Task: estimate the r²SCAN on r²SCAN+rVV10 geometries result for intact adsorbed benzotriazole on a-HfO₂ (6.7 OH/nm²) (θ = 0.84 nm⁻²) (remark: one small patch, and a learned potential made the glass).
Answer: vacuum level with the adsorbate relative to that of the adsorbate-free surface -0.67 eV

Task: estimate the DFT (PBEsol) result for P42/nmc HfO₂ containing 6.25 cation% La, 3.12 cation% Si and compensating vacancies on 1.56% of O sites (zero pressure, one Hf₂₉La₂SiO₆₃ SQS) (remark: not checked against measurements; the tetragonal cell is distorted, and is tetragonal only on average; the cell is held, and may deform if free).
Answer: average high-frequency dielectric constant ε∞ 5.06

Task: estimate the r²SCAN ΔSCF on r²SCAN+rVV10 geometries result for a Si atom (in SiH; bonded to H, and to 4 Mo of the surface) of reacted SiH4 (split into SiH (on Mo) and 3 × H (on Mo)) on adsorbate-free Mo (110) facet (θ = 0.89 nm⁻²) (remark: its lab check passed, but had no case like this; other products may be lower).
Answer: BE(Si 2p3/2) relative to the Fermi edge with single-line experimental calibration 98.90 eV

Task: estimate the r2SCAN meta-GGA result for polar orthorhombic Hf₀.₅Zr₀.₅O₂ (space group Pca2_1) with 12.5% of the cations replaced by Al and 12.5% by Nb (stress-free, one Hf₁₂Zr₁₂Al₄Nb₄O₆₄ SQS, monodomain, 1 = long axis, 3 = polarization direction with fluorite as the nonpolar reference) (remark: not checked against measurements).
Answer: elastic constant C44 73 GPa, elastic constant C55 29 GPa and elastic constant C66 78 GPa

Task: estimate the scalar-relativistic r²SCAN result for a single gas-phase pair of neutral O and Ge atoms (lowest-energy spin-unrestricted solution found).
Answer: N↑ − N↓ at 0.45 Å separation 0.00, N↑ − N↓ at 0.5 Å separation 2, N↑ − N↓ at 0.6 Å separation 2, N↑ − N↓ at 0.7 Å separation 2, N↑ − N↓ at 0.8 Å separation 0.00 and N↑ − N↓ at 0.9 Å separation 0.00

Q: What does scalar-relativistic CCSD(T) give for a single gas-phase pair of neutral S and Ba atoms (lowest state found, classical two-body scattering using the repulsive portion of V(R), COM collision energy) (remark: not checked against measurements)?
A: The elastic momentum-transfer cross section Qm at 100 eV is 4.82 Å², the elastic momentum-transfer cross section Qm at 300 eV is 2.85 Å² and the elastic momentum-transfer cross section Qm at 1000 eV is 1.38 Å².

Task: estimate the DD-PBE0 on HSE06 geometries result for the Fᵢ defect in monoclinic indium gallium zinc oxide (P2/m) (Ga and Zn ordered in rows, charge +2, spin 3/2, about Cs symmetry, nucleus: In with 6 O at 2.14 to 2.25 Å, 6.61 Å from the atom with the most spin, mean of 2 alike) (remark: the isotropic part lacks core polarization).
Answer: isotropic hyperfine coupling constant a_iso for ¹¹⁵In -4.09 MHz and anisotropic ¹¹⁵In hyperfine interaction constant b (A∥ = a + 2b) 0.06 MHz

Task: estimate the HISS result for H_i near the SiO₂/Si₀.₇₅Ge₀.₂₅(110) interface, Si₀.₇₅Ge₀.₂₅ strained to Si (0.1 Å into the Si0.75Ge0.25 from interface 2, bonded to 1 O at charge +1, bonded to 1 Si at charge -1, Fermi level at the VBM of Si0.75Ge0.25, against H2 molecules) (remark: one site in one model; its depth differs with its charge; not checked against measurements).
Answer: ΔEf, charge state +1 0.42 eV

Task: estimate the r²SCAN+rVV10 result for the etch step (*O)(*Si)(*SiH)SiF + HF(g) → (*O)(*Si)SiF2 + *SiH2 (HF breaking the Si-Si dimer bond; O inserted in one of its back bonds) on H-terminated Si(100)-(2×1), one H per dimer atom (periodic surface cell, 1.18 nm² in area) (remark: this method missed its lab check on barriers).
Answer: energy barrier from the adsorbed state 1.48 eV, TS energy relative to separated reactants 1.10 eV and transition-state energy relative to the final state, ETS − EFS 3.04 eV

Q: What does harmonic transition-state theory on r²SCAN+rVV10//rev-vdW-DF2 give for the reaction Ni(iPr-amd)2* → Ni(CH3CH(CH3)NC(CH2)NCH(CH3)CH3)(iPr-amd)* + H* on Ni/Si-terminated NiSi(111) precovered with 2.6 Si per nm² (1.54 nm² cell, iPr-amd: N,N'-diisopropylacetamidinate) (remark: the same calculation in rev-vdW-DF2 missed its lab check on clean surfaces' barriers; may be too fast, as any rise to the separated fragments isn't counted)?
A: The log10 of the reaction probability per gas-surface collision at 300 °C is 0.0.

Task: estimate the r²SCAN+rVV10 result for wurtzite-structure Al₀.₆₇Sc₀.₃₃N with 16.7% of its cation sites occupied by B ((0001)-oriented film at -3% biaxial strain, single Al₂₄Sc₁₆B₈N₄₈ special quasirandom structure) (remark: not checked against measurements).
Answer: static dielectric constant perpendicular to c at fixed strain 11.01 and low-frequency dielectric constant for E ∥ c, clamped cell 15.50

Q: What does r2SCAN meta-GGA give for a Ga atom (bonded to 4 O; 2.82 Å from the defect) at interstitial H (charge -1; as a hydroxyl; nearest metals Ga at 2.5 Å, In at 2.7 Å, Ga at 2.8 Å, In at 3.1 Å and Ga at 3.3 Å) in amorphous In-Ga oxide (In:Ga = 1:1) (remark: such values missed their lab check; a learned potential made the glass; it may ionize in a larger cell; metals trap two of the electrons, and in HSE06 such forms are almost never as stable as charge +1; includes a lasting rearrangement of the glass)?
A: The nuclear quadrupole coupling constant C_Q of ⁷¹Ga is -9.1 MHz and the EFG asymmetry parameter η is 0.59.

Task: estimate the r²SCAN+rVV10 result for a restructured amorphous Si₃N₄ surface bearing NH₂ and NH following exchange of 3.4 NH₂ per nm² for bromine (periodic surface cell, 1.16 nm² in area) (remark: a rebuilt layer, which a real surface needn't reach; from a provisional projection; one patch of a glass that a learned potential made).
Answer: ⟨ICOHP⟩ of Br–Si bonds, added Br bound to 1 Si -6.32 eV and ICOBI_avg (Br–Si) for added Br with 1 Br–Si bonds 0.83

Q: What does ωB97X-D3(BJ) give for gaseous C3F8 (name: octafluoropropane)?
A: The shortest C–F bond distance is 1.332 angstrom, the greatest internuclear distance among the carbon–fluorine bonds is 1.344 angstrom and the carbon–carbon bond length is 1.555 angstrom.

Q: What does ωB97M-V/SMD//B3LYP-D4 give for the oxidation of the Si-Sn bond in the SiGeSn cluster model SiF₃-SnH₃ by aqueous peracetic acid (3 additional explicit water molecules, 1 M etchant, stepwise oxidation) (remark: this method missed its lab check; the change with temperature is unreliable)?
A: The Gibbs free energy barrier at 80 °C (largest rise from the reactants or any preceding minimum) is 52.1 kJ/mol and the per-bond log10 TST rate (rate in s⁻¹) for 1 M etchant at T = 80 °C is 5.2.

Q: What does r2SCAN meta-GGA give for a free-standing 1.1 nm thick (111) film of Rh (Fm-3m) (5 atomic layers, with 8 N atoms/nm² adsorbed in an ordered layer on the top face) (remark: magnetic here, unlike the bulk, perhaps spuriously; functionals differ widely on its moments; the adsorbed layer is unstable against desorbing as molecules)?
A: The density of states at the Fermi energy per conductor atom is 1.43 states/(eV atom).

Task: estimate the CCSD(T)//PBE0-D3(BJ) result for the gas-phase reaction cymene → cyclo[C(CH3)CHCHC(CHCH3)CHCH] + CH3 (cymene: p-cymene).
Answer: reaction enthalpy ΔrH at T = 298 K 319.3 kJ/mol

Q: What does ωB97M-V//ωB97X-D3(BJ) give for the gas-phase dissociative electron attachment e⁻ + Htfac → CF3C(OH)CHCO + CH3⁻ (parent molecule: trifluoroacetylacetone (enol)) (remark: not checked against measurements)?
A: The thermodynamic energy threshold E_thr at 0 K is 3.83 eV.

Q: What does HSE06 hybrid DFT give for selenium substituting for germanium in a free-standing black-phosphorus-like puckered GeSe monolayer (remark: the same atoms are lower as another defect; such values missed their lab check)?
A: The E(0/+) - E_VBM is -0.09 eV, the E_CBM - E(0/+) is 1.99 eV, the (+1/0) transition level referenced to vacuum is -5.20 eV, the E(-/0) - E_VBM is 0.98 eV, the E_CBM - E(-/0) is 0.93 eV and the (0/-1) transition level referenced to vacuum is -4.13 eV.

Q: What does HISS give for V_O in amorphous In-Ga-Zn-O (In:Ga:Zn = 2:3:1 at. ratio) (174-atom model no. 3, EF = E_CBM, chemical potential from ½O₂) (remark: a learned potential made the glass; not checked against measurements)?
A: The defect formation energy at the lowest-energy site, q = +2 is 3.11 eV and the defect formation energy at the lowest-energy site, q = 0 is 2.58 eV.

Task: estimate the RPBE//rev-vdW-DF2 result for CH3NHCCH2 adsorbed on Ni(111) (remark: the same calculation in rev-vdW-DF2 missed its lab check).
Answer: formation energy relative to CH₄(g), NH₃(g) and H₂(g) 4.25 eV

Q: What does transition-state theory on RPBE-D3(0) on rev-vdW-DF2 geometries give for atomic helium (one atom) on free-standing pristine ML 1H-TaS₂ (remark: not checked against measurements; rough, by a factor of ten or more; no tunnelling)?
A: The common logarithm of the passage rate in s⁻¹ through one opening from gas at 1 bar and 25 °C is -52.3 and the common logarithm of the passage rate in s⁻¹ through one opening from gas at 1 bar and 400 °C is -19.4.

Task: estimate the HSE06 (partly with r²SCAN force constants) + T-matrix result for the Ge_In defect in indium(III) phosphide (q = +1) (remark: not checked against measurements; the defect's scattering is probably a little low; a weak resonance can come from the cell's size).
Answer: phonon-scattering resonance frequency f_res 3.0 THz

Q: What does harmonic transition-state theory on r²SCAN+rVV10//rev-vdW-DF2 give for CH₃CHCH₂* → CH₃CHCH* + H* on the Al-terminated θ-CuAl₂(001) surface (remark: the same calculation in rev-vdW-DF2 missed its lab check on barriers)?
A: The lg(k_fwd/s⁻¹) at 200 °C is -1.8, the lg(k_fwd/s⁻¹) at 300 °C is 0.8, the lg(k_fwd/s⁻¹) at 400 °C is 2.6, the log10 of the reverse rate constant in s⁻¹ at 300 °C, per site at unit coverages is 1.6 and the log10 of the reaction probability per gas-surface collision at 300 °C is -5.5.

Task: estimate the RPBE on rescaled PBEsol geometries result for the ledge along [001] on the (110)-oriented surface of cubic ruthenium monoaluminide (Pm3̄m) ((320) vicinal model, 10.5 Å terrace width, non-reconstructed one-layer step, energetically preferred edge termination in PBEsol halfway between the chemical potential limits, 8-coordinate Al as its lowest-coordinated atom, aluminum surplus of 0.5 atoms per edge repeat referenced to crystal and terraces) (remark: such dipoles came out smaller than the few measured ones).
Answer: step dipole moment per repeat unit (positive when it reduces the work function) 0.196 D

Q: What does PBEsol + Boltzmann transport give for tetragonal Ni₂CaP₂ (I4/mmm) (remark: the same calculation in r2SCAN missed its lab check)?
A: The electron mean free path λ along a at 295 K, from the ρλ product and the phonon-limited resistivity is 8.52 nm, the phonon-limited electron mean free path at 295 K along the c axis, calculated as ρλ divided by the phonon-limited resistivity is 12.1 nm, the current-weighted electron MFP along a at 295 K is 10.4 nm and the current-weighted electron MFP along c at 295 K is 13.2 nm.

Task: estimate the rev-vdW-DF2//r²SCAN+rVV10 result for the reaction [C2H5O]* + Ru(PhEt)(Et-chd) → [C2H5O]Ru(PhEt)* + Et-chd (Ru(PhEt)(Et-chd) = (1-ethyl-1,4-cyclohexadiene)(ethylbenzene)ruthenium) at a full inhibitor layer of ethanol (bound by EtOH → C2H5O* + ½ H2; 5.7 per nm²) on bare (0001) face of ruthenium (1.57 nm² of surface per supercell) (remark: not checked against measurements; from a constrained structure, not a true saddle; the products lie above the transition state).
Answer: TS energy relative to separated reactants 1.83 eV

Task: estimate the optB88-vdW//rev-vdW-DF2 result for the reaction CH2NH2* → CH2NH* + H* on Cu(111) (remark: not checked against measurements).
Answer: reaction energy relative to isolated adsorbed species, without coadsorbate interactions 0.10 eV

Q: What does B2GP-PLYP-D3(BJ)//ωB97X-D3(BJ) give for the gas-phase dissociative ionization e⁻ + SbOCl2 → SbCl2 + O⁺ + 2 e⁻ (remark: not checked against measurements)?
A: The thermodynamic energy threshold E_thr at 0 K is 16.49 eV.

Q: What does r²SCAN+rVV10 give for a shorted capacitor of wurtzite Al0.67Sc0.33N (0001) on Ti-ended TiN(111) and under Ru(0001) (8 cation planes thick, ordered alloy with zigzag chains of the rarer cation, rock-salt TiN and hcp Ru strained to fit the film, abrupt single-domain model, polarized away from the top interface, at the interface that the polarization points away from) (remark: not checked against measurements; the bottom electrode is strained by up to 5.6%)?
A: The density of atomic contacts across the interface between film-side N and electrode-side Ru is 14.5 per nm², the smallest interatomic separation between film-side N and electrode-side Ru is 2.08 angstrom, the average contact length d_avg from nitrogen in the film to ruthenium in the electrode is 2.21 angstrom, the density of atomic contacts across the interface between film-side Sc and electrode-side Ru is 14.5 per nm², the smallest interatomic separation between film-side Sc and electrode-side Ru is 2.68 angstrom and the average contact length d_avg from scandium in the film to ruthenium in the electrode is 3.21 angstrom.

Q: What does RPBE//rev-vdW-DF2 give for an adlayer of MoCp on Si-terminated tetragonal MoSi2(112) (slab area 1.24 × 10⁻¹⁴ cm² per cell) (remark: not checked against measurements)?
A: The average formation energy per adsorbed species at 0.8 per square nanometre, referred to solid molybdenum and the gases CH₄ and H₂ is 4.55 eV, the average formation energy per adsorbed species at 1.6 per square nanometre, referred to solid molybdenum and the gases CH₄ and H₂ is 4.67 eV, the average formation energy per adsorbed species at 2.4 per square nanometre, referred to solid molybdenum and the gases CH₄ and H₂ is 4.90 eV, the average formation energy per adsorbed species at 3.2 per square nanometre, referred to solid molybdenum and the gases CH₄ and H₂ is 5.07 eV and the average formation energy per adsorbed species at 4.0 per square nanometre, referred to solid molybdenum and the gases CH₄ and H₂ is 5.82 eV.

Task: estimate the DD-RSH-CAM result for the Fᵢ defect in rutile germanium oxide.
Answer: distance between F and its nearest neighbor Ge in the +1 charge state 1.82 angstrom and distance between F and its nearest neighbor O in the -1 charge state 2.11 angstrom